| formula | symmetry | functional | result |
|---|---|---|---|
| (213)-oriented Rb2AsCl5 surface | I4mm | r2SCAN+rVV10 | specific surface energy 0.19 J m⁻² |
| InCuTi2 | I4/mmm | r2SCAN | modulus of rigidity 57 GPa; Young's modulus of elasticity 148 GPa |
| perovskite MgKH3 | - | r2SCAN | bulk modulus 38 GPa |
| NbLiO2 | P63/mmc | HSE06 | calculated smallest direct gap 2.41 eV; calculated energy gap including spin-orbit interaction 2.34 eV |